DFT results

We ran r2SCAN on Zr₃Nb₂Ga₄ (P6₃/mcm) and found that its magnetic moment is 0.00 μB per atom.
We ran r2SCAN on Yb₂Cu₂In (P4/mbm) and found that its magnetic moment is 0.00 μB per atom.
When EuAlSiH (P3m1) is calculated with r2SCAN (remark: the magnetic order is undecided), the magnetic moment is 1.75 μB per atom.
When Cs₃AlO₃ (C2/m) is calculated with r2SCAN, the magnetic moment is 0.00 μB per atom.
When AcRhAlSi₂ (I4mm) is calculated with r2SCAN, the magnetic moment is 0.00 μB per atom.
We ran r2SCAN on PrRhSi (P2₁3) (remark: 4f moments left out) and found that its magnetic moment is 0.00 μB per atom.
When L21 NdCu₂In is calculated with r2SCAN (remark: 4f moments left out), the magnetic moment is 0.00 μB per atom.
When BaNiSi₃O₉ (P6̄c2) is calculated with r2SCAN, the magnetic moment is 0.00 μB per atom.
We ran r2SCAN on rock-salt YTe (Fm3̄m) and found that its magnetic moment is 0.00 μB per atom.
We ran LDA on ThCoGa₃ (I4mm) and found that its magnetic moment is 0.00 μB per atom.
When ThAsSe (P4/nmm) is calculated with r²SCAN+rVV10, the magnetic moment is 0.00 μB per atom.
When Li4Re4O8BrF15 (Pm) is calculated with r²SCAN+rVV10, the magnetic moment is 0.00 μB per atom.